{"formula": "Hf2Ta2S5Se3", "sg": "P3m1", "case": "neutral Se vacancy (site 1 of 3), 36-atom cell", "xc": "r2SCAN+D3(BJ)", "remark": "doubtful: the cell's symmetry or starting geometry may have kept it from a lower structure", "mean density of states in a window of roughly ±0.4 eV centred on E_F [states/eV per atom]": 0.469}
{"formula": "I₄Na₂Pb", "sg": "No. 65", "case": "point defect Sr_Pb, on 1 of 4 sublattice sites", "xc": "r2SCAN", "unit cell dimension a [Å]": 9.131, "unit-cell parameter b [Å]": 13.05, "c-axis length [Å]": 4.623, "⟨d_NN⟩ (dopant site, 6-fold coordination) [Å]": 3.275, "atomic volume change ΔΩ/Ω_0 [%]": 0.574}
{"formula": "CoNiW₂", "sg": "No. 12", "xc": "MACE-MPA-0 (machine-learned potential)", "bulk elastic modulus [GPa]": 275}
{"formula": "(1 0 0)-oriented CoFeSn₄ surface", "sg": "No. 97", "case": "d_slab = 12.6 Å", "xc": "PBEsol", "net magnetization [μ_B/atom]": 0.31}
{"formula": "(1 1 0)-oriented BiIn₂P surface", "sg": "No. 122", "case": "d_slab = 8.9 Å", "xc": "r2SCAN+SOC", "IP [eV]": 4.57}
{"formula": "Ga7P2As2Sb3", "sg": "Cm", "case": "Ge substituting for Sb (site 1 of 3), 1 in 9", "xc": "LDA", "remark": "doubtful: it includes the strain energy of another functional's geometry", "substitution energy [eV]": 0.15}
{"formula": "(1 1 0)-oriented Mg₂SeTe surface", "sg": "No. 123", "case": "d_slab = 17.1 Å", "xc": "PBEsol", "IP [eV]": 5.14}
{"formula": "FeH₃Na", "sg": "No. 194", "xc": "PBEsol", "mean density of states in a window of roughly ±0.4 eV centred on E_F [states/eV per atom]": 0.418, "DOS spin polarization near E_F [%]": -54.84, "maximum local spin moment [μ_B]": 1.552}
{"formula": "TaMoS2Se2", "sg": "P3m1", "case": "I substituting for Se (site 1 of 4), 1 in 12", "xc": "r2SCAN+D3(BJ)", "unit cell dimension a [Å]": 3.324, "c-axis length [Å]": 25.15, "⟨d_NN⟩ (dopant site, 3-fold coordination) [Å]": 2.761, "atomic volume change ΔΩ/Ω_0 [%]": 0.445}
{"formula": "Hg₃S₂Se", "sg": "No. 156", "xc": "WC", "remark": "doubtful: it includes the strain energy of another functional's geometry", "E_form [eV atom⁻¹]": -0.29}
{"formula": "(0 1 0)-oriented Ba₃Ga₂Pd₂ surface", "sg": "No. 71", "case": "d_slab = 9.8 Å", "xc": "vdW-DF-cx", "workfunction [eV]": 1.32}
{"formula": "(1 0 0)-oriented GeIr surface", "sg": "No. 62", "case": "d_slab = 13.9 Å", "xc": "r2SCAN+D3(BJ)", "E_surf [J m⁻²]": 2.62}
{"formula": "CuNb₃", "sg": "No. 129", "xc": "r2SCAN+SOC", "mean density of states in a window of roughly ±0.4 eV centred on E_F [states/eV per atom]": 0.839}
{"formula": "AlCs₂F₄H", "sg": "No. 123", "xc": "LDA", "bulk elastic modulus [GPa]": 37}
{"formula": "Ba₂Bi", "sg": "No. 139", "case": "point defect As_Bi, on 1 of 10 sublattice sites", "xc": "rev-vdW-DF2", "remark": "doubtful: it includes the strain energy of another functional's geometry", "substitution energy [eV]": -0.05}
{"formula": "(1 0 0)-oriented BTa surface", "sg": "No. 63", "case": "d_slab = 4.9 Å", "observed": "BTa (Cmcm): work function 2.89 eV", "xc": "r2SCAN", "workfunction [eV]": 4.18}